Computed values

crystal  symmetry  method  result
Ti<sub>6</sub>SnBi intermetallic  Pm-3  DFT-r2SCAN  average QTAIM atomic volume of Ti 14.9 Å3; average QTAIM atomic volume of Sn 28.9 Å3; average QTAIM atomic volume of Bi 30.1 Å3
Pt<sub>2</sub>AuBi<sub>4</sub> intermetallic  Fd-3m  r2SCAN+rVV10  L* 81; redness (a*) 1; CIELAB yellow-blue coordinate b* -4; C*<sub>ab</sub> 4